Computed values

[r2SCAN+rVV10 shifted to the HSE06 gap] Ba4P2O (No. 139): no(589 nm) = 3.04, refractive index along the c axis at 589 nm = 3.14
[r2SCAN+rVV10 shifted to the HSE06 gap] Na2LiSnBr6 (R3): no(589 nm) = 2.09, refractive index along the c axis at 589 nm = 2.00
[r2SCAN+U shifted to the HSE06 gap] CaV4O4(PO4)4 (P-1): principal refractive index at 589 nm (50° from b) = 2.14, refractive index for 589 nm light polarised at an angle of 15° to the a-axis = 2.27, refractive index (589 nm, 37° from c) = 2.46
[r2SCAN shifted to the HSE06 gap] RbAu(N3)4 (No. 15): refractive index (589 nm, 29° from c) = 1.56, refractive index n along [010] at λ = 589 nm = 2.40, refractive index for 589 nm light polarised at an angle of 30° to the a-axis = 2.54